Calculated properties

[LAK on r²SCAN geometries] amorphous oxide of In and Ga in the atomic ratio 1:5, H atom (of a hydroxyl; nearest O at 1.001 and 2.83 Å; its O has Ga at 1.86 Å (which has 4 O), In at 2.11 Å (6 O)) at interstitial H (charge -1; as a hydroxyl; nearest metals Ga at 2.2 Å, Ga at 2.3 Å, In at 2.7 Å, Ga at 3.3 Å and Ga at 3.6 Å) (remark: such values missed their lab check, which had only other elements; a learned potential made the glass; the structure isn't a minimum in HSE06; it may ionize in a larger cell; metals trap two of the electrons, and in HSE06 such forms are almost never as stable as charge +1): ²H NMR quadrupolar coupling parameter C_Q = 0.208 MHz, asymmetry η_Q of the quadrupole coupling tensor = 0.09
[binary-encounter-Bethe (BEB) theory on G0W0 levels//ωB97X-D3(BJ)] gaseous GaFCl, name: chlorofluorogallium (remark: not checked against measurements): total electron impact ionisation cross-section at 70 eV = 7.26 Å², total electron impact ionisation cross-section at 100 eV = 7.28 Å², total electron impact ionisation cross-section at 200 eV = 6.20 Å², total electron impact ionisation cross-section at 500 eV = 3.99 Å², total electron impact ionisation cross-section at 1000 eV = 2.55 Å²
[HSE06] β-Ga₂O₃ (space group C2/m), Fe_Ga–Liᵢ center, in its lowest form at each charge (remark: the pair may not be bound; not checked against measurements): ΔV_rel (q = +2, E_F = E_V) = 5.1 Å^3, defect relaxation volume in charge state +2 at E_F = E_CBM = 20.0 Å^3
[LAK with a full core hole on r²SCAN geometries] amorphous Ga-Zn oxide (Ga:Zn = 2:1), O atom (neighbours Ga at 1.84 Å (which has 4 O), Ga at 1.87 Å (4 O), Ga at 2.05 Å (5 O), Zn at 2.37 Å (6 O)), defect-free, quenched sample 3, 1 eV broadening, energy scale calibrated to ZnO's measured peak (remark: such values missed their lab check; a learned potential made the glass): O K-edge XANES onset energy at σ = 0.25 Mb = 532.93 eV, center of mass of the O K-edge XAS spectrum between 528 and 548 eV = 538.68 eV, energy of the 1st of 2 peaks in the oxygen K-edge X-ray absorption spectrum = 534.9 eV, energy of the 2nd of 2 maxima in the oxygen K-edge X-ray absorption spectrum = 539.8 eV
[HSE06] O-vacancy defect near the HfO₂(100) (orthorhombic)/SiO₂ (amorphous) interface, 1.9 Å into the amorphous SiO2 from interface 1, total charge 0, reaction: Si-Si + H2 → Si-H + H-Si (remark: one path at one site in one model; may include a change elsewhere in the stack; the products have a lower arrangement; not checked against measurements): reverse energy barrier = 2.05 eV, reaction energy, ΔE = 0.37 eV
[r²SCAN] amorphous oxide of In and Ga in the atomic ratio 2:1, O atom (bonded to 4 In; 3.13 Å from the defect) at interstitial H (charge -1; as a hydroxyl; nearest metals Ga at 2.6 Å, In at 2.7 Å, In at 2.7 Å, In at 2.8 Å and Ga at 3.0 Å) (remark: not checked against measurements; a learned potential made the glass; it may ionize in a larger cell; metals trap two of the electrons, and in HSE06 such forms are almost never as stable as charge +1; without the cell's charged background, about 0.2 eV higher per unit of positive charge; with the core hole its sign may differ): initial-state chemical shift of the O 1s binding energy from its mean in the defect-free film = 0.19 eV, O 1s binding energy shift in the initial-state approximation, relative to the same atom without the defect = -0.14 eV
[r²SCAN on PBEsol geometries] Ni₃Al (space group Pm3̄m), randomly placed interstitial O atoms, 2.9 per 100 lattice sites, begun with parallel moments (remark: any ferromagnetism of this host is weak, and may not be real; this functional tends to overestimate metals' moments): average magnitude of the atomic magnetic moments = 0.25 μB, highest absolute value of the atom-resolved magnetic moments m_i = 0.60 μB
[RPBE//r²SCAN+rVV10] HBr/GeO₂(110) (rutile, 8.4 molecules nm⁻² adsorbed on the clean surface), removal of one surface atom as H2O(g), 1.07 nm² cell (remark: not checked against measurements; a rebuilt layer, which a real surface needn't reach; an upper bound; sensitive to the slab's thickness): E_rem, lowest value among the sites found, any ligands sourced from the surface = 0.01 eV
[r²SCAN molecular dynamics] WS₂, recoiling W atom, 2H polytype, bonded to 6 S, 150-atom cell at 0 K, at r2SCAN+rVV10's lattice, kicked about 3° off [-1010], 38° from pointing at a bonded neighbour, on a line that passes 1.5 Å from the S atom 1.9 Å ahead, one trajectory after a recoil of 32.6 eV (remark: may be off, as a trajectory didn't conserve energy well): displacement of the primary knock-on atom from its lattice site at 97.92 fs = 2.26 Å, displacement of the primary knock-on atom from its lattice site at 139.74 fs = 2.64 Å, displacement of the primary knock-on atom from its lattice site at 208.82 fs = 2.96 Å, displacement of the primary knock-on atom from its lattice site at 312.97 fs = 3.09 Å, displacement of the primary knock-on atom from its lattice site at 472.44 fs = 3.18 Å, displacement of the primary knock-on atom from its lattice site at 706.75 fs = 3.70 Å
[HSE06 ΔSCF on r²SCAN+rVV10 geometries] amorphous Al₂O₃ with 7.2 OH groups/nm², surface Al atom (bonded to 4 O; 3.0 Å below the adsorbate-free surface's top heavy atom) beside reacted Zr(NEtMe)4 (turned into C12H33N4Zr (with H from the slab, on O)), coverage 0.45 per nm² (remark: its lab check passed, but had no case like this; one small patch, and a learned potential made the glass; the surface is metastable, as it has a lower form; its calibration, in a metal, may not carry over; other products may be lower): Al 2p3/2 core-level binding energy (CLBE, from the surface's pre-adsorption vacuum level, aligned to one measured peak) = 79.25 eV
[r²SCAN] RhAl (space group Pm3̄m), point defect Cu_Al: Bader charge on Cu = 0.14 e, local magnetic moment on Cu = 0 μB, relaxation volume = -1.6 Å^3, minimum Cu-Rh distance = 2.61 Å, minimum Cu-Al distance = 2.94 Å
[optB88-vdW//rev-vdW-DF2] dissociation of adsorbed Co(PF₃) into Co* and PF₃* on Co/Si-terminated CoSi₂(110) (remark: this method puts whole depositions too far uphill): ΔE_rxn (species adsorbed separately) = -0.24 eV
[DD-r²SCAN] c-Si, Au_Si–Oᵢ center, net spin 1 μB at charge 0 and 0 μB at charge -1: (0/−) acceptor level above the valence band = 0.71 eV, (0/−) acceptor level below the conduction band = 0.43 eV
[RPBE-D3//r²SCAN+rVV10] adsorbed AsH₃ on the clean p(2×2)-reconstructed Si₀.₅Ge₀.₅(100) surface with buckled dimers, coverage 0.82 per nm², reacted: split into AsH2 (on Si) and H (on Si), 1 As-H bond opened (remark: the same calculation in r2SCAN+rVV10 missed its lab check; one random arrangement of the alloy; other products may be lower): energy change on reactive adsorption of the gas-phase molecule (negative if exothermic) = -1.58 eV
[HSE06-D3(BJ)//r²SCAN+rVV10] ZrO₂(001) (monoclinic phase), hydroxylated with 7.5 bridging OH/nm², etch step *Zr + *OH + HF(g) + NH3(g) → *Zr-F + H2O(g) + NH3(g) (HF turning OH into H2O, with NH3 as the proton's relay), 1.07 nm² cell (remark: not checked against measurements; a higher saddle may lie on the way; a lower path may exist; the saddle covers only a later part of the step): activation energy relative to the start of the reaction path = 0.41 eV, relative TS energy (separated reactants = 0) = -1.38 eV
[optB86b-vdW] bilayer of GaSe-type Ga2SeTe (Te-Ga-Ga-Se from the bottom) on SnSe2 in AbC AbbA stacking, sites lettered from the bottom, anions in capitals, strained to a common lattice (remark: not checked against measurements; rough, as the gap is nearly or fully closed): valence-band maximum (VBM) vs. vacuum above the slab = -5.383 eV, CBM energy referenced to the top-surface vacuum level = -5.385 eV